DFT results

- Ta3TiV2N6 [P-6]: r2SCAN density of states within about 0.4 eV of the Fermi level 0.169 states/eV per atom